With DFT-PBE, we obtain for the (11-20) face of Ag<sub>3</sub>Ge (silver germanide) (P-6m2) (7.2 Å film) a calculated energy band gap of 0.00 eV.
With SevenNet-l3i5 (machine-learned potential), we obtain for W<sub>2</sub>Pt<sub>4</sub>NiSi<sub>5</sub> (tungsten platinum nickel silicide) (Pm) an atomic volume of 14.9 Å^3/atom.
With PET-MAD-S 1.6 (machine-learned potential), we obtain for bismuth substituting for lead (Bi<sub>Pb</sub>) (site 1 of 3) in Sn<sub>2</sub>Pb<sub>3</sub>S<sub>2</sub>Se<sub>3</sub> (Cm) (1 in 9) a ΔE<sub>sub</sub> of 0.86 eV.
With revTPSS, we obtain for a free-standing 2D crystal of 2H-tin(IV) sulfide (1 layer) (remark: doubtful: it includes the strain energy of another functional's geometry) an enthalpy of formation of -0.50 eV atom⁻¹.